Simulation summary

Q: What does r2SCAN meta-GGA give for Mg(Zn) in TeZn (charge-neutral)?
A: The Mg off-centering distance d_off is 0.00 Å.